Calculated properties

Hf₄CuZn (P4/mmm) was studied in LDA (remark: doubtful: it includes the strain energy of another functional's geometry), where its E_form equals -0.14 eV/atom.